According to DFT-LDA, Ag6PO5Br [No. 216] has a density of states within about 0.4 eV of the Fermi energy of 0.429 states/eV per atom.
According to HSE, CoMgIn3 [Pm-3m] has a calculated energy gap of 0.00 eV.